First-principles data

1. GaTi2 (#194), at 7.5 GPa: PBE wavenumber of the lowest-lying optical phonon at the Brillouin zone centre (negative if imaginary) 97.27 cm⁻¹
2. ordered Ta0.25Nb0.75N (#156): PET-OMAD-S (machine-learned potential) wavenumber of the lowest-lying optical phonon at the Brillouin zone centre (negative if imaginary) 93.03 cm⁻¹
3. tetragonal tin monoxide: PBEsol+D3(BJ) wavenumber of the lowest-lying optical phonon at the Brillouin zone centre (negative if imaginary) 118.3 cm⁻¹
4. β-magnesium chloride, +1.5% biaxial strain in the (0001) plane, other dimensions held: LDA wavenumber of the lowest-lying optical phonon at the Brillouin zone centre (negative if imaginary) 161.9 cm⁻¹
5. CaFCl (P63/mmc), -1% biaxial strain in the (11-20) plane: PBE wavenumber of the lowest-lying optical phonon at the Brillouin zone centre (negative if imaginary) 53.22 cm⁻¹, direction-averaged optical dielectric constant 2.923, n∞ (orientational average) 1.710 [experiment: unstrained CaFCl (rorisite, P4/nmm): refractive index 1.635 (at 589 nm, along c)]
6. 2H-copper gallium oxide: PBEsol wavenumber of the lowest-lying optical phonon at the Brillouin zone centre (negative if imaginary) 54.29 cm⁻¹, direction-averaged optical dielectric constant 5.932, n∞ (orientational average) 2.436
7. TaZrHf6N8 (#42): MACE-MPA-0 (machine-learned potential) wavenumber of the lowest-lying optical phonon at the Brillouin zone centre (negative if imaginary) 105.8 cm⁻¹
8. VTaS5 (#65): PET-MAD-S 1.6 (machine-learned potential) wavenumber of the lowest-lying optical phonon at the Brillouin zone centre (negative if imaginary) -208.9 cm⁻¹
9. GeBi2Te4, two-dimensional crystal, +1% biaxial strain in its plane: PBEsol wavenumber of the lowest-lying optical phonon at the Brillouin zone centre (negative if imaginary) 31.37 cm⁻¹
10. ordered In0.5Ga0.5Sb (#156): SevenNet-l3i5+D3(BJ) (machine-learned potential) wavenumber of the lowest-lying optical phonon at the Brillouin zone centre (negative if imaginary) 33.56 cm⁻¹
11. tetragonal PbTiO3 (P4mm), +3% biaxial strain in the (001) plane: PBEsol (remark: doubtful) wavenumber of the lowest-lying optical phonon at the Brillouin zone centre (negative if imaginary) -95.29 cm⁻¹
12. Al2InSb3 (#156), +0.5% uniaxial strain along [1-100]: PET-OMAD-S (machine-learned potential) wavenumber of the lowest-lying optical phonon at the Brillouin zone centre (negative if imaginary) 36.36 cm⁻¹
13. AlCd (#166): optB88-vdW (remark: doubtful: the k-mesh, or the interpolation on it, may be too coarse) wavenumber of the lowest-lying optical phonon at the Brillouin zone centre (negative if imaginary) 38.53 cm⁻¹
14. ZrPdSn (F-43m), +1.5% biaxial strain in the (111) plane, other dimensions held: MACE-MPA-0 (machine-learned potential) wavenumber of the lowest-lying optical phonon at the Brillouin zone centre (negative if imaginary) 155.2 cm⁻¹
15. ordered AlP0.5As0.5 (#115), +3.6% shear strain between [100] and [001]: PBEsol wavenumber of the lowest-lying optical phonon at the Brillouin zone centre (negative if imaginary) 113.4 cm⁻¹
16. ordered Si0.5Ge0.5 (#40), +2% uniaxial strain along [010], other dimensions held: GFN1-xTB (tight binding) wavenumber of the lowest-lying optical phonon at the Brillouin zone centre (negative if imaginary) 62.67 cm⁻¹
17. CaZn3O4 (Amm2): rigid-ion Morse (force field) wavenumber of the lowest-lying optical phonon at the Brillouin zone centre (negative if imaginary) 76.89 cm⁻¹
18. Sn2CGe (Pmm2): PET-OMAD-S (machine-learned potential) wavenumber of the lowest-lying optical phonon at the Brillouin zone centre (negative if imaginary) 56.33 cm⁻¹
19. ScSbSe2Te, two-dimensional crystal, +1% biaxial strain in its plane: LDA wavenumber of the lowest-lying optical phonon at the Brillouin zone centre (negative if imaginary) 52.26 cm⁻¹
20. Ba2IrO4 (I4/mmm), -1.5% uniaxial strain along [100]: LDA wavenumber of the lowest-lying optical phonon at the Brillouin zone centre (negative if imaginary) 99.38 cm⁻¹
21. WNbS3Se (#156): GFN1-xTB (tight binding) wavenumber of the lowest-lying optical phonon at the Brillouin zone centre (negative if imaginary) 15.50 cm⁻¹
22. ordered Cd0.5Hg0.5Te (#156), -3% uniaxial strain along [11-20], other dimensions held: r2SCAN wavenumber of the lowest-lying optical phonon at the Brillouin zone centre (negative if imaginary) 19.20 cm⁻¹
23. ordered Cd0.5Zn0.5O (#156), +1.5% biaxial strain in the (0001) plane: LDA wavenumber of the lowest-lying optical phonon at the Brillouin zone centre (negative if imaginary) 50.59 cm⁻¹
24. FeP (iron monophosphide) (#194): MACE-MPA-0 (machine-learned potential) (remark: doubtful: it relaxed to a cell whose proportions differ from the given one's by over 8%) wavenumber of the lowest-lying optical phonon at the Brillouin zone centre (negative if imaginary) 193.8 cm⁻¹
25. zinc-blende gallium nitride (#216), -1.2% biaxial strain in the (001) plane: PBE+D3(BJ)-ATM wavenumber of the lowest-lying optical phonon at the Brillouin zone centre (negative if imaginary) 536.5 cm⁻¹, direction-averaged optical dielectric constant 5.957 [experiment: unstrained GaN (zinc blende, F-43m): electronic permittivity 5.35 (single crystal, 300 K)]
26. rock-salt BaTe (Fm-3m), +3.6% uniaxial strain along [001], other dimensions held: PBEsol wavenumber of the lowest-lying optical phonon at the Brillouin zone centre (negative if imaginary) 68.83 cm⁻¹, direction-averaged optical dielectric constant 6.146, n∞ (orientational average) 2.479 [experiment: unstrained BaTe (Fm-3m): refractive index 2.44 (at 589 nm); unstrained BaTe (rock-salt, Fm-3m): electronic permittivity 5.66]
27. InSc2Y2N5 (#160): PET-OMAD-S (machine-learned potential) wavenumber of the lowest-lying optical phonon at the Brillouin zone centre (negative if imaginary) 87.07 cm⁻¹
28. CeO (Fm-3m), -1.5% biaxial strain in the (111) plane: PBEsol wavenumber of the lowest-lying optical phonon at the Brillouin zone centre (negative if imaginary) 384.2 cm⁻¹
29. PtCo3Fe4 (#123): EAM (force field) (remark: doubtful: it relaxed to a cell whose proportions differ from the given one's by over 8%) wavenumber of the lowest-lying optical phonon at the Brillouin zone centre (negative if imaginary) 89.76 cm⁻¹
30. wurtzite cadmium selenide: SevenNet-l3i5 (machine-learned potential) wavenumber of the lowest-lying optical phonon at the Brillouin zone centre (negative if imaginary) 33.80 cm⁻¹
31. ordered Ta0.5Nb0.5C (#174): PET-OMAD-S (machine-learned potential) wavenumber of the lowest-lying optical phonon at the Brillouin zone centre (negative if imaginary) 109.7 cm⁻¹
32. InGaSe2, sheet, +0.8% uniaxial strain in its plane, at right angles to a shortest lattice vector: PBE wavenumber of the lowest-lying optical phonon at the Brillouin zone centre (negative if imaginary) 44.30 cm⁻¹